We ran r2SCAN+rVV10 on a film of cubic Pd3Sn(111) on rhombohedral Ti5Al2C3(0001) and found that its work of separation per unit area is 4.19 J/m2, its minimum atom–atom distance between film and substrate is 2.46 angstrom and its contact potential across the interface is -0.01 eV.